Calculated properties

reaction Rh(C2H4)2(Cp)* + H* → Rh(C2H4)2* + CpH* on Rh(211) precovered with 11.2 H per nm², lateral cell area: 1.78 nm² by harmonic transition-state theory on r2SCAN+rVV10//rev-vdW-DF2 (remark: the same calculation in rev-vdW-DF2 missed its lab check on clean surfaces' barriers; an adsorbate's ring lies on the surface, and has nearly left its metal; an adsorbed state may be short-lived; only an estimate, as no saddle converged; the slab's lower magnetic state isn't used; may be too fast, as any rise to the separated fragments isn't counted) -> 200 °C forward rate constant per site at unit coverages, log10(k/s⁻¹) 6.4, 300 °C forward rate constant per site at unit coverages, log10(k/s⁻¹) 7.7, 400 °C forward rate constant per site at unit coverages, log10(k/s⁻¹) 8.6
*CCCH₂O + *O → *CCCHO + *OH on Ir(100) by harmonic transition-state theory on RPBE//rev-vdW-DF2 -> 200 °C forward rate constant per site at unit coverages, log10(k/s⁻¹) 1.1, 300 °C forward rate constant per site at unit coverages, log10(k/s⁻¹) 3.1, 400 °C forward rate constant per site at unit coverages, log10(k/s⁻¹) 4.6, common logarithm of the rate constant of the back reaction in s⁻¹ per site, at 300 °C and unit coverages 0.1
elementary step cyclo[C(CH₂CH₃)(SiI₂)CHCHCHCH]* → C5H4Et* + SiI₂* on the CoSi₂(110) surface terminated by both cobalt and silicon by harmonic transition-state theory on optB88-vdW//rev-vdW-DF2 (remark: the same calculation in rev-vdW-DF2 missed its lab check on barriers) -> log10 k_f(200 °C) in s⁻¹ 8.3, log10 k_f(300 °C) in s⁻¹ 9.5, log10 k_f(400 °C) in s⁻¹ 10.3
SiH₃CH₃* → SiH₂CH₃* + H* on Si-terminated C54-TiSi₂(111) with 17.6 Ti/nm² preadsorbed, lateral cell area: 1.36 nm² by harmonic transition-state theory on RPBE//rev-vdW-DF2 (remark: the program warned about an electronic state; an adsorbed state may be short-lived; it may split as it lands) -> log10 k_f(200 °C) in s⁻¹ 13.0, log10 k_f(300 °C) in s⁻¹ 13.0, log10 k_f(400 °C) in s⁻¹ 13.0
the reaction CH3OH* → CH3* + OH* on Ru(0001) precovered with 1.3 cod per nm², 1.59 nm² cell, cod: 1,5-cyclooctadiene by harmonic transition-state theory on RPBE//rev-vdW-DF2 -> log10 k_f(200 °C) in s⁻¹ -2.3, log10 k_f(300 °C) in s⁻¹ 0.5, log10 k_f(400 °C) in s⁻¹ 2.5, common logarithm of the rate constant of the back reaction in s⁻¹ per site, at 300 °C and unit coverages -3.2, log10(s_r) at 300 °C, with s_r the reactive sticking coefficient without blocking by the layer -16.2
dissociation of adsorbed CH₂OH into HCHO* and H* on Al-terminated NiAl(100) by harmonic transition-state theory on rev-vdW-DF2 (remark: this method missed its lab check on barriers) -> log10 k_f(200 °C) in s⁻¹ 9.7, log10 k_f(300 °C) in s⁻¹ 10.2, log10 k_f(400 °C) in s⁻¹ 10.6, common logarithm of the rate constant of the back reaction in s⁻¹ per site, at 300 °C and unit coverages 1.2
loss of one H atom from adsorbed CH₃OH to the Mo(321) surface, leaving CH₂OH* and H*, at a chlorine precoverage of 7.2 atoms per nm², lateral cell area: 1.11 nm² by harmonic transition-state theory on optB88-vdW//rev-vdW-DF2 (remark: the same calculation in rev-vdW-DF2 missed its lab check on clean surfaces' barriers) -> log10 k_f(200 °C) in s⁻¹ -1.1, log10 k_f(300 °C) in s⁻¹ 1.4, log10 k_f(400 °C) in s⁻¹ 3.1, common logarithm of the rate constant of the back reaction in s⁻¹ per site, at 300 °C and unit coverages 2.9, log10(s_r) at 300 °C, with s_r the reactive sticking coefficient without blocking by the layer -7.2
the reaction SiH3CH3* → SiH2CH3* + H* on Si-terminated Mo3Si(110) precovered with 3.7 N(CH3)2 per nm², 1.35 nm² cell by harmonic transition-state theory on r2SCAN+rVV10//rev-vdW-DF2 (remark: the same calculation in rev-vdW-DF2 missed its lab check on clean surfaces' barriers; the layer rearranges into a higher form than its reference, and a lower one may exist; the search may have missed a lower arrangement of the layer) -> log10 k_f(200 °C) in s⁻¹ 8.4, log10 k_f(300 °C) in s⁻¹ 9.3, log10 k_f(400 °C) in s⁻¹ 9.9, common logarithm of the rate constant of the back reaction in s⁻¹ per site, at 300 °C and unit coverages 8.5, log10(s_r) at 300 °C, with s_r the reactive sticking coefficient without blocking by the layer 0.0
reaction Al(N(CH3)2)3* → Al(N(CH3)2)2* + N(CH3)2* on Al-terminated θ-CuAl2(001) precovered with 6.6 I per nm², lateral cell area: 1.83 nm² by harmonic transition-state theory on optB88-vdW//rev-vdW-DF2 (remark: the same calculation in rev-vdW-DF2 missed its lab check on clean surfaces' barriers; the surface itself rearranges; only an estimate, as no saddle converged; may be too fast, as any rise to the separated fragments isn't counted; further bonds break past the saddle) -> log10 k_f(200 °C) in s⁻¹ -28.1, log10 k_f(300 °C) in s⁻¹ -20.8, log10 k_f(400 °C) in s⁻¹ -15.6, log10(s_r) at 300 °C, with s_r the reactive sticking coefficient without blocking by the layer -29.7
the reaction SiF2I2* → SiF2I* + I* on Ni/Si-terminated NiSi(010) (axes b < a < c) by harmonic transition-state theory on optB88-vdW//rev-vdW-DF2 (remark: the same calculation in rev-vdW-DF2 missed its lab check on barriers) -> log10 k_f(200 °C) in s⁻¹ 11.5, log10 k_f(300 °C) in s⁻¹ 11.6, log10 k_f(400 °C) in s⁻¹ 11.8, common logarithm of the rate constant of the back reaction in s⁻¹ per site, at 300 °C and unit coverages -0.8, reactive sticking coefficient at 300 °C (log10) -0.2
the reaction ZrCp2* + H* → Zr(Cp)* + CpH* on Al-terminated D023-ZrAl3(110) by harmonic transition-state theory on r2SCAN+rVV10//rev-vdW-DF2 (remark: the same calculation in rev-vdW-DF2 missed its lab check on barriers; the path may rise further; only an estimate, as no saddle converged) -> 200 °C forward rate constant per site at unit coverages, log10(k/s⁻¹) -1.5, 300 °C forward rate constant per site at unit coverages, log10(k/s⁻¹) 1.0, 400 °C forward rate constant per site at unit coverages, log10(k/s⁻¹) 2.7, common logarithm of the rate constant of the back reaction in s⁻¹ per site, at 300 °C and unit coverages 1.0
CH₂CO(a) → CH₂(a) + CO(a), RuAl(110), Al/Ru termination by harmonic transition-state theory on r2SCAN+rVV10//rev-vdW-DF2 (remark: the same calculation in rev-vdW-DF2 missed its lab check on barriers; the saddle is mainly another motion than the bond's breaking; the slab's lower magnetic state isn't used) -> log10 k_f(200 °C) in s⁻¹ 6.0, log10 k_f(300 °C) in s⁻¹ 7.3, log10 k_f(400 °C) in s⁻¹ 8.2, common logarithm of the rate constant of the back reaction in s⁻¹ per site, at 300 °C and unit coverages -0.6, reactive sticking coefficient at 300 °C (log10) 0.0